nickel (Ni) in Fm-3m, #225, C trapped at a vacancy, spin-polarized, FM order by RPBE (remark: not checked against measurements) -> log10 of the vacancy concentration per host atom required to trap 50% of the C at 100 °C -2.6, log10 of the vacancy concentration per host atom required to trap 50% of the C at 400 °C -1.8, log10 of the vacancy concentration per host atom required to trap 50% of the C at 800 °C -1.5
Al2O3/GaN(0001) interface, Al atom (bonded to 5 O at 1.78 to 2.00 Å; 3.6 Å into the amorphous Al2O3 from the interface at the N face (000-1) of GaN) in a stack by HSE06 ΔSCF (remark: atoms' shifts narrowly missed their lab check; one small model of the interface; the glass has partly ordered; the frozen core made Al's shifts 12% off in test molecules) -> Al 2p core-electron binding energy shift (ΔCEBE), with the a-Al2O3 interior average set to zero -0.23 eV
Pt in Fm-3m, Si on Pt's site at the intrinsic stacking fault on (111) by PBEsol on r²SCAN geometries (remark: not checked against measurements; a lower structure may be missing; may be too low, as whole planes slid) -> ΔE_seg (site adjacent to the fault plane, nearest position, negative = segregation favored) -0.486 eV
bond scission of adsorbed CH3C(CH)CH2 that gives CH3C(CH)CH* and H* on molybdenum (110) by RPBE//rev-vdW-DF2 (remark: not checked against measurements) -> reaction energy with each species adsorbed separately -0.41 eV
pair of neutral O and Tc atoms in vacuum, lowest-energy state found, zero impact parameter, as a function of c.m. collision energy by scalar-relativistic PBE0 (remark: not checked against measurements) -> distance of closest approach at 1 eV 1.285 angstrom, distance of closest approach at 3 eV 1.245 angstrom, distance of closest approach at 10 eV 1.151 angstrom, distance of closest approach at 30 eV 1.010 angstrom, distance of closest approach at 100 eV 0.819 angstrom, distance of closest approach at 300 eV 0.641 angstrom
clean Ru(0001), surface Ru atom (bonded to 9 Ru, and to O of the adsorbate; level with the adsorbate-free surface's top heavy atom) beside reacted AlMe2(OiPr) (split into C4H10AlO (on Ru) and CH3 (on Ru)), 0.99 nm⁻² coverage by r²SCAN ΔSCF on r²SCAN+rVV10 geometries (remark: its lab check passed, but had no case like this; other products may be lower) -> BE(Ru 3d5/2) relative to the Fermi edge with single-line experimental calibration 279.93 eV, Ru 3d5/2 core-level shift with respect to the substrate line -0.07 eV, Ru 3d5/2 initial-state shift vs. the substrate line -0.02 eV, final-state term of ΔEB(Ru 3d5/2) relative to the substrate peak -0.05 eV
Hf(NEt2)4 adsorbed on amorphous Al2O3 with 7.2 OH per nm², coverage 0.45 per nm², reacted: HfC16H41N4 (with H from the surface, on O) by RPBE-D3//r²SCAN+rVV10 (remark: not checked against measurements; one small patch, and a learned potential made the glass; the surface is metastable, as it has a lower form; other products may be lower) -> reactive chemisorption energy, gas-phase reference (negative = exothermic) -2.42 eV
ZrO2 with the monoclinic P21/c structure, Ba acceptors on 3.12% of the cation sublattice, O-site vacancies (1.56%) providing charge compensation, Zr31BaO63 SQS supercell, one configuration, matched to the polar phase's (001) plane at -2% biaxial strain, own lowest-energy orientation by r²SCAN (remark: not checked against measurements) -> shortest axis of the pseudocubic unit cell 4.973 angstrom, intermediate pseudocubic lattice constant 5.202 angstrom, longest cell edge in the pseudocubic setting 5.400 angstrom
transition state of the first step in aqueous-phase Si-Ge cleavage of the SiGe model compound Si(OH)3-GeH3 by F⁻, 3 further explicit waters, etchant at 1 mol/L, associative path; at this point: Si-F forms by B3LYP-D4/C-PCM -> Si–Ge(leaving group) distance 2.388 angstrom, unsigned wavenumber of the imaginary mode 111 cm⁻¹, incipient Si–F bond length 2.139 angstrom, ∠(forming bond, bond to LG) 80 °
reaction RuF* → Ru* + F* on Ru/Si-terminated CsCl-type RuSi(110) by rev-vdW-DF2 (remark: this method puts whole depositions too far uphill) -> reaction energy with each species adsorbed separately 0.17 eV
barium difluoride (BaF2) in Fm-3m, #225, (2 1 1) facet, fluorite phase, 16.4 Å slab model, atomic positions optimized in a (1×1) cell, cleaved between atomic layers separated by 1.26 Å, each face exposing barium and fluorine by r²SCAN (remark: may be a surface state) -> ionisation potential (vacuum level minus highest occupied level) 7.46 eV
polar Pca2₁ Hf0.5Zr0.5O2 containing Y on 6.25% of cation sites together with compensating O-site vacancies on 1.56% of O sites, (001) film, equibiaxial strain -3%, one SQS realization, cell contents Hf15Zr15Y2O63 by r²SCAN+rVV10 -> mean Bader charge on Y atoms 2.23 e, mean Bader charge on Hf atoms 2.72 e, mean Bader charge on Zr atoms 2.68 e, mean Bader charge on O atoms -1.36 e
Si(110):H (1 H per top Si), etch step (*Si)(*SiH)2SiH + F2(g) → (*SiH)2SiHF + *SiF (F2 breaking the Si-Si back bond), 1.25 nm² slab model by r²SCAN+rVV10 (remark: not checked against measurements) -> product energy relative to the separated reactants -7.20 eV
C diffusion along the Σ5 (210)[001] symmetric tilt grain boundary in bcc Nb by RPBE (remark: the same calculation in r2SCAN missed its lab check) -> activation energy for diffusion along [001] (including any defect formation energy) 1.38 eV, activation energy for diffusion along [1-20] (including any defect formation energy) 1.93 eV, activation energy in the easiest direction minus the bulk value 0.04 eV, Qgb − Qv + E_seg (minimum over directions, E_seg < 0 for segregation) -0.70 eV
melt-quenched amorphous InGaZnO4 (quench rate 270 K/ps), In atom (bonded to 6 O; 2.74 Å from the defect) at interstitial H (charge +1; as a hydroxyl; nearest metals Ga at 2.4 Å, Zn at 2.6 Å, Ga at 2.6 Å, In at 2.7 Å and In at 2.7 Å) by LAK on r²SCAN geometries (remark: such values missed their lab check, which had only other elements; a learned potential made the glass) -> indium-115 quadrupolar coupling C_Q -148 MHz
CH3C(O)2N on the (111) surface of copper by rev-vdW-DF2 (remark: some starts fell apart, so it may be short-lived) -> longest C-O bond length in the adsorbate 1.46 angstrom
the gas-phase silylation Nb(CH3)3Cl2 + SiH4 → Nb(SiH3)(CH3)2Cl2 + CH4 by ωB97X-D3(BJ) -> entropy change from separated reactants to the transition state on the singlet potential energy surface at 298 K and 1 bar -162.2 J/(mol K), ZPE contribution to ΔH‡ relative to the separated reactants on the singlet surface 12.6 kJ/mol
aqueous cleavage of the Ge-O bond of Ge(OH)3-OH by H2O2 (keeping its O-O bond), plus 3 explicit H2O, etchant conc. 1 M, proceeding associatively by ωB97M-V/C-PCM//B3LYP-D4 (remark: this method missed its lab check; the change with temperature is unreliable) -> log₁₀(k_TST/s⁻¹) per bond (80 °C, [etchant] = 1 M) 1.0
the reaction AlI3* → AlI2* + I* on Al-terminated γ-TiAl(110) by harmonic transition-state theory on RPBE//rev-vdW-DF2 (remark: it probably has a faster way to split; no saddle was found on the path; a reactant or product has no intact minimum) -> log10 of the backward rate constant in site⁻¹ s⁻¹ at 300 °C and unit coverages 11.8
*SiBrCl3 → *SiCl3 + *Br on NbSi2(10-12) (Si-terminated) by harmonic transition-state theory on RPBE//rev-vdW-DF2 -> log10 of the backward rate constant in site⁻¹ s⁻¹ at 300 °C and unit coverages 0.5, log10 γ at 300 °C, γ = reaction probability per gas-surface collision -11.9
amorphous SiO2 with 4.1 × 10¹⁴ F atoms/cm², etch step (*O)2SiF2 + H(g) → (*O)SiHF2 + *O• (H• breaking the Si-O back bond, from the Si side), site with one Si having initial d(Si–F) = 1.56, 1.58 Å and d(Si–O) = 1.60, 1.61 Å, breaking the 1.60 Å bond, cell area 1.45 nm² by r²SCAN+rVV10 (remark: one patch of a glass that a learned potential made; one site of one small amorphous model; the surface is metastable, as it has a lower form; charges from the smooth valence density) -> q_Bader(reacting O) at the TS -1.09 e, q_Bader(reacting Si) at the TS 3.16 e, q_Bader(reacting H) at the TS -0.56 e
a-In-Zn-O (cation ratio In:Zn = 1:2), O atom (bonded to 1 In and 3 Zn at 1.94 to 2.32 Å), sample 2, generated by quenching, no defect introduced by r²SCAN (remark: such values missed their lab check; a learned potential made the glass) -> oxygen-17 quadrupolar coupling C_Q -1.21 MHz, quadrupolar asymmetry parameter ηQ 0.82
a-InGaZnO (In:Ga:Zn = 1:1:2), Zn atom (bonded to 4 O; 3.13 Å from the defect) at an O vacancy (charge +2; the missing O was bonded to 1 In, 1 Ga and 2 Zn; nearest metals Zn at 1.7 Å, In at 2.3 Å, Ga at 2.5 Å, Zn at 3.1 Å and Zn at 3.3 Å) by LAK on r²SCAN geometries (remark: such values missed their lab check; a learned potential made the glass; includes a lasting rearrangement of the glass) -> zinc-67 quadrupolar coupling C_Q -10.7 MHz
formation of the Rh(PF3)⁺/Cl⁻ ion pair in electron collisions with free RhCl(PF3) molecules by ωB97M-V//ωB97X-D3(BJ) (remark: not checked against measurements; a ground state's spin is unsure) -> thermochemical onset at 0 K 7.27 eV
gas-phase dissociation MoOCl(OtBu)⁻ → MoCl(OtBu)⁻ + O by ωB97M-V//ωB97X-D3(BJ) (remark: not checked against measurements) -> D(0 K) 6.81 eV
SiHOC(CH3)(CHC(CH3)(O))* → SiOC(CH3)(CHC(CH3)(O))* + H* on Ir(111) by harmonic transition-state theory on optB88-vdW//rev-vdW-DF2 (remark: the same calculation in rev-vdW-DF2 missed its lab check on barriers) -> log10 of the rate constant of the forward reaction in s⁻¹ at 200 °C 9.2, log10 of the rate constant of the forward reaction in s⁻¹ at 300 °C 9.9, log10 of the rate constant of the forward reaction in s⁻¹ at 400 °C 10.4, log10 of the backward rate constant in site⁻¹ s⁻¹ at 300 °C and unit coverages 10.0
Al(N(CH3)2)2Cp adsorbed on Al-terminated Al3Ti(110) by RPBE//rev-vdW-DF2 (remark: the same calculation in rev-vdW-DF2 missed its lab check) -> formation energy E_f with respect to Al(N(CH3)2)2Cp(g) -0.74 eV, formation energy relative to Al(s), CH4(g), NH3(g) and H2(g) 10.23 eV
a-In-Zn-O (cation ratio In:Zn = 1:3), O atom (of a hydroxyl; neighbours Zn at 1.97 Å (which has 4 O), Zn at 2.07 Å (4 O), Zn at 2.15 Å (4 O); H at 1.006 Å; 1.01 Å from the defect) at interstitial H (charge +1; as a hydroxyl; nearest metals Zn at 2.4 Å, Zn at 2.5 Å, Zn at 2.6 Å, In at 2.7 Å and Zn at 2.8 Å) by LAK ΔSCF on r²SCAN geometries (remark: a learned potential made the glass; includes a lasting rearrangement of the glass; without the cell's charged background, about 0.2 eV higher per unit of positive charge) -> O 1s core-level binding energy shift relative to the O average in the defect-free film 1.67 eV
clean W(110), C atom (in C6H18N3Ti; bonded to 3 H and N; one of 6 alike) of the adsorbed product of the step Ti(NMe2)4 → Ti(NMe2)3* + NMe2*, 0.88 nm⁻² coverage by RPBE ΔSCF on r²SCAN+rVV10 geometries (remark: not checked against measurements; the product may have lower forms) -> C 1s binding energy shift with respect to C bound to 3 H and one N in gas-phase TDMAT (work function of the adsorbate-free surface added) -0.86 eV
Cl at the Σ11 (113)[1-10] symmetric tilt grain boundary in fcc Rh, one solute atom per 0.84 nm² by RPBE (remark: the same calculation in r2SCAN missed its lab check) -> E_seg at the most favorable segregation site, relative to a substitutional site in bulk Rh (negative if bound) -0.74 eV
N-doped amorphous In-Zn-O (one N_O, In:Zn = 1:1), O site with Zn–O = 1.97 Å and In–O = 2.17, 2.17, 2.22 Å before defect formation, EF = E_CBM, chemical potentials from ½N2 and ½O2 by DD-PBE0 (remark: a learned potential made the glass; not checked against measurements, and a related check on crystals missed; a single hole may be bound too weakly; one site in one model) -> defect formation energy E^f[X^q] for q = 0 5.10 eV
decomposition SiCl2I2* → SiClI2* + Cl* over Si-terminated PtSi(011), indexed with b < a < c by r²SCAN+rVV10//rev-vdW-DF2 (remark: the same calculation in rev-vdW-DF2 missed its lab check; a pose with a barely broken bond is lower; further bonds break past the saddle) -> activation energy from the adsorbed reactant 0.36 eV